Simulation summary

- ZnTe in F-43m, coherent twin boundary on (111), a rotation twin, with 2×10²⁰ free electrons per cm³: r2SCAN expansion normal to the fault 0.008 Å
- wurtzite-type AlN with calcium substituted on 12.5% and silicon on 12.5% of the cation sites, stress-free, one quasi-random Al36Ca6Si6N48 cell, uniform polarization reversal through the layered hexagonal structure: r2SCAN (remark: not checked against measurements) switching barrier 284.0 meV per formula unit, energy of the reversed state relative to the start, with the dopants left in place -6.8 meV per formula unit, spontaneous polarization (half the charge switched along c) 129.5 μC/cm²
- monoclinic (P21/c) Hf0.5Zr0.5O2 with La on 6.25% of the cation sites, Ce on 3.12% of the cation sites and compensating vacancies on 1.56% of the O sites, stress-free, one quasi-random Zr15Hf14La2CeO63 cell: r²SCAN+rVV10 mean Bader charge of La 2.14 e, mean Bader charge of Hf 2.72 e, mean Bader charge of Zr 2.68 e, mean Bader charge of Ce 2.39 e, mean Bader charge of O -1.35 e
- SiH₄* → SiH₃* + H* on Ru(101̄5): r²SCAN+rVV10//rev-vdW-DF2 (remark: the same calculation in rev-vdW-DF2 missed its lab check; it probably has a faster way to split; no saddle, as the path falls straight to the products; a reactant or product has no intact minimum) energy of the proposed path's top relative to the gas-phase reactant -3.19 eV
- wurtzite GaN in P63mc, vacancy of Ga next to interstitial F, charge +1, spin 3/2, about C3v symmetry, nucleus: Ga with 4 N at 1.92 to 1.94 Å, 1.92 Å from the atom with the most spin, mean of 6 alike: r²SCAN on HSE06 geometries (remark: a state with opposed spins is lower; the ground state is unsure) quadrupole coupling eQVzz/h of ⁶⁹Ga 9.35 MHz, net spin on the atom (in its Voronoi cell) -0.007 electrons
- CNH* → CN* + H* on Mo(321): rev-vdW-DF2 (remark: this method missed its lab check) activation barrier from the adsorbed reactant 1.01 eV
- W substituting for Al at the Σ3 (112)[11̄0] symmetric tilt grain boundary in CsCl-type NiAl, 1.24 solute atoms per nm²: LAK + Landauer transport (remark: the same calculation in r2SCAN missed its lab check on pure metals' clean boundaries; may not be converged) specific resistance added to the clean boundary's 0.274 fΩ m², specific resistance 0.580 fΩ m², mean electron reflection probability 37.8 %, Landauer conductance per area 0.6506 ×10¹⁵ S/m²
- decomposition of gaseous TiF₄(PH₃)⁻ (loosely associated fragments) into neutral TiF₃(PH₃) and the F⁻ anion: ωB97M-V//ωB97X-D3(BJ) (remark: not checked against measurements) dissociation energy at 0 K 3.74 eV